DFT (r2SCAN) run on Ni₂SiP₃ [P2₁, monoclinic] finished: density = 4.82 g/cm³, energy above competing phases = 136 meV/atom, cohesive energy = 4.31 eV/atom, states at Fermi level = 0.24 per eV per atom
DFT (r2SCAN) run on CaCu₂SiS₄ [Pc, monoclinic] finished: density = 3.34 g/cm³, cohesive energy = 4.26 eV/atom
DFT (r2SCAN) run on Ba₂OI₂ [Ibam, orthorhombic] finished: density = 4.95 g/cm³, cohesive energy = 4.37 eV/atom
r2SCAN+rVV10 run on NiCr2S2Cl4 [C2/m] finished: density = 3.41 g/cm³, energy above competing phases = 63 meV/atom, cohesive energy = 3.83 eV/atom
DFT (r2SCAN) run on Mn2Ru [Pnma] finished: density = 8.50 g/cm³, energy above competing phases = 54 meV/atom, cohesive energy = 4.34 eV/atom, states at Fermi level = 0.84 per eV per atom
r2SCAN+rVV10 run on NaV2O5 [Pmmn] finished: density = 3.62 g/cm³, energy above competing phases = -17 meV/atom, cohesive energy = 5.76 eV/atom; vs experimental value: NaV2O5 (α', Pmn21): density 3.47 g/cm³ (X-ray density from lattice constants)
DFT (r2SCAN) run on LaPtAl [P6̄2m, hexagonal] finished: density = 9.15 g/cm³, energy above competing phases = 13 meV/atom, cohesive energy = 5.51 eV/atom, states at Fermi level = 0.65 per eV per atom
r2SCAN+rVV10 run on U3VSb5 [P63/mcm] finished: density = 10.11 g/cm³, energy above competing phases = -56 meV/atom, cohesive energy = 4.68 eV/atom, states at Fermi level = 0.59 per eV per atom